Computed values

[PBEsol] rhombohedral ZnZrO3 (zinc zirconate) (R3c), neutral Zr-on-Zn antisite, periodic cell with 40 atoms: mean outward relaxation of the nearest neighbours around the defect = -0.011 Å, maximum host-atom displacement = 0.101 Å
[LAK] orthorhombic Ge3SiO8 (Cmmm), Bi on the Ge site (site 2 of 2), sublattice concentration 1/6: calculated widest gap in the density of states around E_F = 0.984 eV, calculated energy gap between occupied and unoccupied states = 0.000 eV
[PET-OMAD-S (machine-learned potential)] monoclinic GeSi2N4 (Pm): ΔH_f = -0.88 eV/atom
[LDA] CsCl-type cesium bromide (Pm-3m), Se on the Br site, sublattice concentration 1/16: net magnetic moment of the simulation cell (spin only) = 1 Bohr magnetons, maximum site-projected spin moment = 0.838 Bohr magnetons